Simulation summary

| Formula | Space group | Theory | Mean Sr Bader volume [Å3] | Mean La Bader volume [Å3] | Mean Ni Bader volume [Å3] |
|---|---|---|---|---|---|
| SrLa2Ni | C2/m | r²SCAN | 43.8 | 40.3 | 26.9 |